Compound & System & Functional & Remark & F–B bond length [Å] & r(F_ads–Hf_surf) [Å] & Height above the topmost non-hydrogen atom of the adsorbate-free surface [Å] \\
\hline
F-terminated monoclinic HfO2(001) (7.6 bridging F/nm²) & F atom (bonded to B, and to Hf of the surface; one of 2 alike) of intact adsorbed BF3, at a coverage of 0.95/nm² & r²SCAN+rVV10 & one of several forms of this termination; the surface is metastable, as it has a lower form & 1.43 & 2.30 & 0.8 \\